DFT results

- cubic OsAl (No. 221), substrate-free layer, 0.45 nm thick, parallel to the (100) plane, 3-atomic-layer slab, Al termination on both surfaces, 300 K, current ∥ [010]: RPBE on rescaled r2SCAN geometries (remark: not checked against measurements; the relaxation wasn't fully converged) G_ball/W (ΔEF = -0.2 eV) 3.96 G₀/nm, G_ball/W (ΔEF = -0.1 eV) 4.06 G₀/nm, G_ball/W (ΔEF = +0.1 eV) 3.52 G₀/nm, G_ball/W (ΔEF = +0.2 eV) 3.66 G₀/nm
- cubic carbon (No. 227), Ti dopant at an C lattice site, 1/2⟨110⟩{001} Lomer edge dislocation,, Burgers vector 1/2⟨110⟩, line along ⟨110⟩, glide plane (001), core structure: 5/7 ring, one defect per 10.1 Å of line: r²SCAN (remark: the crystal between the cell's cores is strongly sheared) nearest-neighbour distance of Ti in the bulk, charge state 0 1.80 Å, Löwdin charge of Ti in the bulk, charge state 0 0.89 e, defect-induced volume change upon relaxation in the bulk, charge 0 11.4 Å³
- cubic gallium monophosphide (No. 216), pure shear stress on the (111) plane in the [-1-12] direction: RPBE (remark: the same calculation in r2SCAN missed its lab check) ideal shear strength (ISS) taken as the first peak in true stress 11.5 GPa
- amorphous InGaZnO4 (cooled at 3 K/ps), Zn atom (bonded to 4 O; to 5 O without the defect; 2.64 Å from the defect) at an O vacancy (charge +2; the missing O was bonded to 2 In and 1 Ga; nearest metals Ga at 2.3 Å, In at 2.5 Å, Zn at 2.6 Å, In at 2.9 Å and Zn at 3.2 Å): r²SCAN (remark: not checked against measurements; a learned potential made the glass; includes a lasting rearrangement of the glass; without the cell's charged background, about 0.2 eV higher per unit of positive charge; with the core hole its sign may differ) initial-state zinc 1s core-electron binding energy minus its mean value in the film without defects 0.14 eV, Zn 1s binding energy shift in the initial-state approximation, relative to the same atom without the defect 0.26 eV
- near-interface V_Si-3H complex at SiO2 on Si(001), model 2, Si side of interface 1, d = 2.7 Å: HSE06 (remark: one site in one model; includes a wider rearrangement of the stack; not checked against measurements) binding energy (positive if bound) relative to 3 separate atoms of interstitial H 7.0 Å into the Si (Fermi level at the VBM of Si) 4.64 eV, binding energy (positive if bound) relative to 3 separate atoms of interstitial H 7.0 Å into the Si (Fermi level at mid-gap of Si) 6.11 eV, binding energy (positive if bound) relative to 3 separate atoms of interstitial H 7.0 Å into the Si (Fermi level at the CBM of Si) 5.14 eV
- cubic strontium difluoride (No. 225), fluorite structure, uniaxial tension along [110], all other stress components relaxed: PBEsol Cauchy stress at 1% tensile strain 0.85 GPa, Cauchy stress at 2.5% tensile strain 2.09 GPa, Cauchy stress at 5% tensile strain 4.02 GPa, Cauchy stress at 7.5% tensile strain 5.74 GPa, Cauchy stress at 10% tensile strain 7.21 GPa, Cauchy stress at 12.5% tensile strain 8.41 GPa
- insertion RuOF4(g) + SiF2(g) → RuO(SiF3)F3(g): ωB97M-V//ωB97X-D3(BJ) (ωB97X-V for some structures) (remark: this method missed its lab check on activation energies) enthalpy barrier at 298 K with respect to the free reactants on the singlet potential energy surface 0.0 kJ/mol
- orthorhombic molybdenum mononitride (No. 62), bound Cl–vacancy pair, with the vacancy on the N site,, Cl adjacent to 6 Mo and 7 N, including the cost of creating the vacancy, HCl as Cl source with H2 as by-product, elemental reservoir for the removed N: PBEsol on rescaled r2SCAN geometries (remark: not checked against measurements; the defect's cell may have distorted, which slightly raises its energy) solution energy without ZPE correction 5.08 eV, solution energy including r2SCAN zero-point energy 5.10 eV
- SiHCl3 on the Co/Si-terminated (100) facet of CoSi after preadsorption of 1.9 Cp rings per nm², slab cell with a surface area of 1.56 nm²: rev-vdW-DF2 (remark: this method missed its lab check on clean surfaces) energy of adsorption (negative = exothermic) -0.69 eV
- (110) surface of germanium with every outermost atom terminated by a single hydrogen atom, etch step (*Ge)(*GeH)2GeH + NF2(g) → (*Ge)(*GeH)2Ge• + NHF2(g) (NF2• taking H), A_cell = 1.36 nm²: transition-state theory on HSE06-D3(BJ)//r2SCAN+rVV10 with a ωB97M-V cluster correction (remark: r2SCAN+rVV10 missed its lab check on barriers; semilocal DFT tends to lower or remove radicals' barriers) log10 of the reaction rate per free site in s⁻¹ from the gas phase at 1 Torr and 25 °C -4.2, log10 of the reaction rate per free site in s⁻¹ from the gas phase at 1 Torr and 250 °C -1.3, log10 of the reaction rate per free site in s⁻¹ from the gas phase at 1 Torr and 600 °C 0.5, log10 k (k in s⁻¹, reaction from the adsorbed state, 25 °C) 4.4
- short-circuited Mo(110)/Pca2_1-Hf0.5Zr0.5O2(001)/Mo(110) heterostructure, 8 cation planes thick, ordered alloy, bcc Mo strained to fit the film, abrupt single-domain model, polarization counted from cubic fluorite, polarized from bottom to top, with one added H atom in the top electrode, one per 79 Å², neutral cell, planes counted from the interface that the polarization points away from: r2SCAN+rVV10 (remark: not checked against measurements) mean net Bader charge on the cations of cation layer 1 2.45 e, mean net Bader charge on the cations of cation layer 2 2.67 e, mean net Bader charge on the cations of cation layer 3 2.67 e, mean net Bader charge on the cations of cation layer 4 2.67 e, mean net Bader charge on the cations of cation layer 5 2.67 e, mean net Bader charge on the cations of cation layer 6 2.67 e
- cubic cadmium(II) telluride, H–vacancy complex (H_i–V_Cd), charge -1, atom: Cd with 4 Te at 2.79 to 2.87 Å, 4.5 Å from the defect: r²SCAN Cd Bader charge q (ground state) 0.59 e, Cd Bader charge variation ΔQ with respect to the perfect lattice -0.01 e
- Cu2O (Pn-3m), Cl on O's site, net spin 0 μB at charge +1 and 1 μB at charge 0: HSE06 (remark: it has rearranged away from the named sites; one charge is never the lowest (negative U)) transition level ε(+/0) measured from the VBM 1.37 eV, transition level ε(+/0) measured down from the CBM 0.67 eV
- TS of the protolysis TaBr5(g) + PH3(g) → Ta(PH2)Br4(g) + HBr(g), on the S = 0 spin surface: ωB97X-D3(BJ) length of the forming H–Br bond 1.53 Å, MBO(H···Br) for the bond being formed 0.71
- the reaction Rh(Me-amd)(CO)2* → Rh(CH3NC(CH3)NCH2)(CO)2* + H* on Rh(111) precovered with 10.2 H per nm², 1.57 nm² cell, Me-amd: N,N'-dimethylacetamidinate: RPBE//rev-vdW-DF2 (remark: a ligand is bound by another atom than usual) intrinsic activation energy of the surface step, from the adsorbed reactant 0.50 eV
- In-Ga-Zn oxide (amorphous, 1:2:1 metal atomic ratio), O atom (bonded to 1 In, 1 Ga and 1 Zn; 3.05 Å from the defect) at an O vacancy (charge +2; the missing O was bonded to 1 In, 1 Ga and 1 Zn; nearest metals Zn at 2.4 Å, Ga at 2.8 Å, In at 2.9 Å, Ga at 3.1 Å and Ga at 3.2 Å): LAK on r2SCAN geometries (remark: such values missed their lab check; a learned potential made the glass) oxygen-17 quadrupolar coupling C_Q 5.47 MHz
- P63mc AlN containing 1.3×10²¹ cm⁻³ of Sn_Al substitutional defects (2.78% of Al sites), neutral dopants on a regular lattice, r2SCAN cell of the dopant-free crystal, SOC off: TASK on r2SCAN geometries (remark: not checked against measurements) calculated ⟨E⟩ − Ev of the minority-spin impurity band in the bandgap 4.98 eV, calculated E_min − EV for the minority-spin impurity band in the band gap 4.76 eV, calculated height of the minority-spin in-gap dopant band top above the VB edge 5.07 eV, fractional occupancy of the in-gap impurity band in the minority-spin channel 0.0 %, Sn character of the minority-spin in-gap impurity band 31 %, weight of the minority-spin in-gap impurity band on the neighbors of Sn 53 %
- PtAl2 (Fm-3m), Ga migration by the vacancy mechanism, on Al's site, paired with a vacancy of Al: optB86b-vdW on r2SCAN geometries (remark: the same calculation in r2SCAN missed its lab check) activation energy for diffusion with a frozen-in vacancy concentration 0.87 eV
- the reaction N2H4* → 2 NH2* on Ru(0001) precovered with 2.9 CH2CHCH2 per nm², 1.02 nm² cell: harmonic transition-state theory on rev-vdW-DF2 (remark: this method missed its lab check on clean surfaces' barriers; any barrier to entering the layer is left out) log10 of the reactive sticking coefficient at 300 °C, neglecting site blocking by the layer 0.0
- monoclinic hafnium dioxide, Si–Si complex (Si_Hf–Si_Hf), net magnetization 0 μB (q = -2), 1 μB (q = -3), metastable geometry for q = -2: HSE06 (remark: one charge is never the lowest (negative U); the pair isn't bound at some charges) mass-weighted displacement ΔQ between charge states -2 and -3 5.79 amu^½ Å, maximum atomic displacement between charge states -2 and -3 0.60 Å
- a-InZnO (In:Zn = 1:2), metal atom (of those within 4 Å) whose 1s level changes most at an O vacancy (charge +2): HSE06 ΔSCF on r2SCAN geometries (remark: not checked against measurements; a learned potential made the glass; some sites aren't minima in HSE06; some sites include a lasting rearrangement of the glass) dispersion (1 s.d.) of indium 3d core-level shifts among the 9 such sites occupied by indium 0.21 eV
- In-Ga-Zn oxide (amorphous, 3:1:1 metal atomic ratio), O atom (bonded to 3 In and 1 Zn; 2.73 Å from the defect) at interstitial H (charge -1; as H on metal; nearest metals In at 1.8 Å, In at 2.3 Å, In at 2.7 Å, In at 3.0 Å and Ga at 3.2 Å): r²SCAN (remark: not checked against measurements; a learned potential made the glass; usually not the lowest form at this charge; without the cell's charged background, about 0.2 eV higher per unit of positive charge; with the core hole its sign may differ) initial-state oxygen 1s core-electron binding energy minus its mean value in the film without defects 0.41 eV, O 1s binding energy shift in the initial-state approximation, relative to the same atom without the defect -0.12 eV
- reaction Ir(hfac)(CO)2* → Ir(hfac)(CO)* + CO* on Ir(111) precovered with 15.5 Zn per nm², 1.61 nm² cell, hfac: hexafluoroacetylacetonate: rev-vdW-DF2 (remark: this method missed its lab check on clean surfaces' barriers; it binds differently on the clean surface) transition-state destabilization relative to the clean surface, both energies referenced to the gas (positive = less stable) 2.72 eV
- cubic trinickel silicide (No. 221), Ru interstitial (Ru_i): RPBE on r2SCAN geometries (remark: not checked against measurements; it pushes an atom of Ni off its site) solution energy of Ru relative to bulk Ru 3.84 eV